Calculated properties

Compound; Space group; Case; Functional; Electronic DOS in a window of about ±0.2 eV centered on the Fermi energy [states/eV per atom]; Mean Fermi velocity ⟨v_F⟩ [10⁵ m/s]
AlCu2Hf; P4mm, #99; in the TiCu2Al lattice; r2SCAN meta-GGA; 0.502; 4.955